When trigonal Fe2 O9 Sr3 Y1 (P-3m1, trigonal) is calculated with r²SCAN+U, the wavelength of the dip in R(λ) is 550 nm and the reflectance at the dip is 15 %.

We ran r2SCAN on orthorhombic As2 Co1 Mn1 (Pnnm, orthorhombic) and found that its V_zz at the Mn nucleus is -3.61 ×10²¹ V/m², its Mn quadrupolar asymmetry parameter η_Q is 0.17, its abs(C_Q) for Mn is 28.8 MHz, its highest Mn NQR frequency is 8.59 MHz, its V_zz at the Co nucleus is 2.31 ×10²¹ V/m² and its Co quadrupolar asymmetry parameter η_Q is 0.41.

We ran r2SCAN on monoclinic ordered Ag2Te0.5Se0.5 (C2/c, monoclinic) and found that its mean Bader basin volume V_Bader of Ag is 20.1 Å3, its mean Bader basin volume V_Bader of Te is 28.9 Å3 and its mean Bader basin volume V_Bader of Se is 24.0 Å3.

We ran r2SCAN on hexagonal Al5 In1 Sr5 (P-6m2, hexagonal) and found that its In 5s orbital occupancy per atom is 1.6, its E_F-referenced center of mass of the occupied In 5s partial DOS is -4.88 eV, its In 5p orbital occupancy per atom is 3.3, its E_F-referenced center of mass of the occupied In 5p partial DOS is -0.69 eV, its Al 3p orbital occupancy per atom is 2.6 and its E_F-referenced center of mass of the occupied Al 3p partial DOS is -2.31 eV.

We ran r²SCAN+rVV10 on monoclinic Sn1 Te5 (C2/m, monoclinic) and found that its Sn 5s orbital occupancy per atom is 1.4, its E_F-referenced center of mass of the occupied Sn 5s partial DOS is -7.53 eV, its Sn 5p orbital occupancy per atom is 2.3, its Te 5s orbital occupancy per atom is 1.9, its E_F-referenced center of mass of the occupied Te 5s partial DOS is -10.94 eV and its Te 5p orbital occupancy per atom is 4.1.

We ran r2SCAN on Ba2Ag6In (P-3m1) and found that its mean Bader basin volume V_Bader of Ba is 26.8 Å3, its mean Bader basin volume V_Bader of Ag is 23.9 Å3 and its mean Bader basin volume V_Bader of In is 27.3 Å3.

We ran r2SCAN on 1212-type TlBa2PrCu2O7 and found that its net magnetic moment excluding 4f moments is 0.00 μB per formula unit.

We ran r2SCAN on Na2[B(OH)4]Cl (P4/nmm) and found that its V_zz at the O nucleus is 12.3 ×10²¹ V/m², its O quadrupolar asymmetry parameter η_Q is 0.82, its abs(C_Q) for O is 7.63 MHz, its highest O NQR frequency is 2.08 MHz, its V_zz at the Cl nucleus is 1.14 ×10²¹ V/m² and its Cl quadrupolar asymmetry parameter η_Q is 0.00.

When Y3AgS (Pnma) is calculated with r²SCAN+rVV10, the electronic density of states at the Fermi level N(E_F) is 0.56 per eV per atom.

We ran HSE06 on rhombohedral Fe3 Mg1 O8 Zn2 (R-3m, rhombohedral) and found that its theoretical band gap is 0.00 eV.

When triclinic C17H14FIO2S (P-1, triclinic) is calculated with r²SCAN+rVV10, the effective mass of holes at 6° to the a-axis is 3.5 m_0 and the hole effective mass at 9° from the c axis is 20 m_0.

When orthorhombic Ca2 Mg1 Sr3 (Cmmm, orthorhombic) is calculated with r2SCAN, the bare Drude plasma energy is 2.49 eV, the minimum unscreened plasma energy over polarizations is 2.27 eV, the energy of the lowest-lying plasmon is 8.41 eV, the −ε_1/ε_2 at 633 nm is 1.5, the solar absorptance of an opaque sample is 29 % and the luminous transmittance T_lum for a 10 nm thin film is 63 %.

When rhombohedral In1 Ir1 Se3 (R-3, rhombohedral) is calculated with r2SCAN, the mean Bader basin volume V_Bader of In is 19.1 Å3, the mean Bader basin volume V_Bader of Ir is 17.9 Å3 and the mean Bader basin volume V_Bader of Se is 25.0 Å3.

We ran r2SCAN on hexagonal Bi1 C2 Ge1 Hf4 (P-6m2, hexagonal) and found that its formation energy per atom is -0.76 eV/atom.

We ran r2SCAN on tetragonal Al16 Rh3 Sc4 (P4/mmm, tetragonal) and found that its L* is 79, its redness (a*) is -1, its colour coordinate b* is 3 and its C* value in CIELAB color space is 3.

We ran r2SCAN on Ti3Rh2Pd2 (C2/m) and found that its bare Drude plasma energy is 2.82 eV, its minimum unscreened plasma energy over polarizations is 2.56 eV, its energy of the lowest-lying plasmon is 11.39 eV, its solar absorptance of an opaque sample is 42 %, its luminous transmittance T_lum for a 10 nm thin film is 17 % and its spectral width of the hyperbolic regime is 0.00 eV.

When orthorhombic Br3 Cl4 Cs3 Pb2 (Immm, orthorhombic) is calculated with r²SCAN+rVV10, the hole eff. mass (b direction) is 0.21 m_0 and the hole effective mass along a is 0.26 m_0.

When tetragonal Ni2 S2 Tl1 (I4/mmm, tetragonal) is calculated with r2SCAN, the mean Bader charge on thallium atoms is 0.63 e, the mean Bader charge on nickel atoms is 0.53 e and the mean Bader charge on sulfur atoms is -0.84 e.

We ran r²SCAN shifted to the HSE06 gap on rhombohedral Ag1 Al1 O2 (R3m, rhombohedral) and found that its long-wavelength limit of the optical refractive index n_∞ is 2.15, its high-frequency dielectric constant ε_∞ is 4.62, its 589 nm refractive index is 2.23, its long-wavelength birefringence is 0.103, its refractive-index anisotropy at 589 nm is 0.139 and its Abbe value is 17.

We ran r2SCAN on Sr2Ga2Ge3 (Cmcm) and found that its Ge 4p orbital occupancy per atom is 3.1 and its E_F-referenced center of mass of the occupied Ge 4p partial DOS is -2.96 eV.

When cubic Ga1 Ir1 Mn1 Zn1 (F-43m, cubic) is calculated with r²SCAN with spin–orbit coupling, the Mn orbital moment for magnetization along the a axis is 0.030 μB, the Ir orbital moment for magnetization along the a axis is 0.011 μB and the Ga orbital moment for magnetization along the a axis is 0.002 μB.

When Ti5ZnIn2 (I4/mmm) is calculated with r2SCAN, the V_zz at the Zn nucleus is -0.27 ×10²¹ V/m², the Zn quadrupolar asymmetry parameter η_Q is 0.00, the abs(C_Q) for Zn is 0.809 MHz, the highest Zn NQR frequency is 0.243 MHz, the V_zz at the In nucleus is -12.4 ×10²¹ V/m² and the In quadrupolar asymmetry parameter η_Q is 0.00.

When ThOS (P4/nmm) is calculated with r²SCAN with spin–orbit coupling, the spin-orbit split-off energy is 0.46 eV, the magnitude of the valence-band spin splitting is 0.00 meV, the coefficient α of the SOC-induced valence-band spin splitting is 0.00 eV Å, the conduction-band spin splitting Δ_c is 0.00 meV and the conduction-band spin-splitting coefficient α is 0.00 eV Å.

We ran r2SCAN on triclinic B1 La3 O3 S3 (P-1, triclinic) and found that its Pugh ratio (K/G) is 2.18, its v_l is 5.31 km s⁻¹, its shear wave velocity is 2.84 km s⁻¹, its Debye sound velocity v_D is 3.17 km s⁻¹, its Debye characteristic temperature is 352 K and its minimum lattice thermal conductivity κ_min is 0.85 W m-1 K-1.